| compound | space group | system | functional | remark | result |
|---|---|---|---|---|---|
| B2 TiRu | - | - | LDA | - | density of electronic states g(E) within roughly 0.2 eV on either side of the Fermi level 0.266 states/eV per atom; mean Fermi velocity ⟨v$_{F}$⟩ 7.029 10⁵ m/s |
| HfVMoC$_{2}$ | R3m | in the unit cell of TiVMoC$_{2}$ | PBE | - | density of electronic states g(E) within roughly 0.2 eV on either side of the Fermi level 0.322 states/eV per atom; intraband plasma frequency ω$_{p}$ (isotropic average) 4.086 eV; in-plane Drude plasma frequency 4.119 eV; intraband plasma energy for polarisation parallel to the c axis 4.019 eV; directionally averaged resistivity–mean free path product 15.48 10⁻¹⁶ Ω m²; ρ$_{0λ}$ within the basal plane 15.38 10⁻¹⁶ Ω m² |
| Ti$_{2}$Mo$_{2}$CN$_{3}$ | P3m1 | - | WC | doubtful | density of electronic states g(E) within roughly 0.2 eV on either side of the Fermi level 0.607 states/eV per atom; spin polarization near the Fermi level -13.57 %; largest local spin magnetic moment μ$_{spin}$ 0.354 Bohr magnetons |
| TiW | Cmme | - | optB88-vdW | - | density of electronic states g(E) within roughly 0.2 eV on either side of the Fermi level 1.410 states/eV per atom; mean Fermi velocity ⟨v$_{F}$⟩ 2.914 10⁵ m/s |
| AuInSn | I4mm | - | PBE+D3(BJ) | - | density of electronic states g(E) within roughly 0.2 eV on either side of the Fermi level 0.489 states/eV per atom |
| ordered Mo$_{0.5}$W$_{0.5}$PBr | P$\bar{6}$m2 | - | PBE+D3(BJ) | - | density of electronic states g(E) within roughly 0.2 eV on either side of the Fermi level 0.924 states/eV per atom |
| Na$_{3}$Ag$_{2}$ | P4/mmm | +4.5% [100]/[001] shear strain | r2SCAN+D3(BJ) | - | density of electronic states g(E) within roughly 0.2 eV on either side of the Fermi level 0.264 states/eV per atom |
| TaNb$_{5}$ | P2/m | - | LDA | - | density of electronic states g(E) within roughly 0.2 eV on either side of the Fermi level 1.407 states/eV per atom |
| Hf3Ag | Pm-3m | - | PBE | - | density of electronic states g(E) within roughly 0.2 eV on either side of the Fermi level 1.467 states/eV per atom |
| HgBr | Fm$\bar{3}$m | - | LDA | - | density of electronic states g(E) within roughly 0.2 eV on either side of the Fermi level 0.528 states/eV per atom; mean Fermi velocity ⟨v$_{F}$⟩ 6.958 10⁵ m/s; energy relative to the I4/mmm phase 245.5 meV per atom |
| TaVC$_{2}$ | P4/mmm | in the unit cell of TaNbC$_{2}$ | PBEsol | - | density of electronic states g(E) within roughly 0.2 eV on either side of the Fermi level 0.562 states/eV per atom; mean Fermi velocity ⟨v$_{F}$⟩ 4.788 10⁵ m/s; G$_{VRH}$ 178.5 GPa; Hill Young's modulus E$_{H}$ 421.5 GPa; c$_{11}$ 463.9 GPa; c$_{12}$ 114.8 GPa |
| Sr2PdZnSi6 | Cm | - | PBE | - | density of electronic states g(E) within roughly 0.2 eV on either side of the Fermi level 0.241 states/eV per atom |
| HfVNb$_{2}$N$_{4}$ | P2/m | - | PBE | - | density of electronic states g(E) within roughly 0.2 eV on either side of the Fermi level 0.544 states/eV per atom |
| CoPtCu$_{2}$ | Cmmm | in the unit cell of CoNiCu$_{2}$ | LDA (VWN) | - | density of electronic states g(E) within roughly 0.2 eV on either side of the Fermi level 1.044 states/eV per atom; mean Fermi velocity ⟨v$_{F}$⟩ 2.957 10⁵ m/s; spin polarization near the Fermi level -61.30 %; largest local spin magnetic moment μ$_{spin}$ 1.544 Bohr magnetons |
| HfTiVN3 | P3m1 | - | PBE | - | density of electronic states g(E) within roughly 0.2 eV on either side of the Fermi level 0.505 states/eV per atom |
| Fe$_{2}$CoNi | Cm | pressure: 10 GPa | WC | - | density of electronic states g(E) within roughly 0.2 eV on either side of the Fermi level 1.000 states/eV per atom; mean Fermi velocity ⟨v$_{F}$⟩ 2.475 10⁵ m/s; spin polarization near the Fermi level -39.16 %; largest local spin magnetic moment μ$_{spin}$ 2.477 Bohr magnetons |
| Ti$_{4}$C$_{3}$N | R$\bar{3}$m | - | PBEsol | - | density of electronic states g(E) within roughly 0.2 eV on either side of the Fermi level 0.206 states/eV per atom |
| Sb | Pm$\bar{3}$m | pressure: 2 GPa | LAK | doubtful | density of electronic states g(E) within roughly 0.2 eV on either side of the Fermi level 0.460 states/eV per atom |
| AuCuSn$_{8}$ | C222 | - | PBE+D3(BJ) | doubtful | density of electronic states g(E) within roughly 0.2 eV on either side of the Fermi level 0.455 states/eV per atom |
| Nb$_{2}$CO | R$\bar{3}$m | under uniaxial strain of -1% in the [1$\bar{1}$00] direction | PBEsol | - | density of electronic states g(E) within roughly 0.2 eV on either side of the Fermi level 0.296 states/eV per atom; mean Fermi velocity ⟨v$_{F}$⟩ 7.198 10⁵ m/s; strain-induced change in total energy 1.115 meV per atom; uniaxial stress σ (positive in tension) -3.112 GPa |
| HfTiN2 | C2/m | +2.4% biaxial strain in the (001) plane | r2SCAN | - | density of electronic states g(E) within roughly 0.2 eV on either side of the Fermi level 0.428 states/eV per atom; strain-induced change in total energy 20.57 meV per atom; half-trace of the in-plane stress tensor (compression negative) 12.47 GPa |
| Nb$_{2}$Cu | P4/mmm | - | PW91 | - | density of electronic states g(E) within roughly 0.2 eV on either side of the Fermi level 0.744 states/eV per atom; mean Fermi velocity ⟨v$_{F}$⟩ 4.255 10⁵ m/s |
| RuCoSi$_{4}$ | R$\bar{3}$m | - | LDA | - | density of electronic states g(E) within roughly 0.2 eV on either side of the Fermi level 0.358 states/eV per atom |
| rock-salt ScSe | Fm-3m | +2.4% uniaxial strain along [111] | WC | - | density of electronic states g(E) within roughly 0.2 eV on either side of the Fermi level 0.640 states/eV per atom; mean Fermi velocity ⟨v$_{F}$⟩ 6.169 10⁵ m/s; strain-induced change in total energy 2.503 meV per atom; uniaxial stress σ (positive in tension) 1.498 GPa |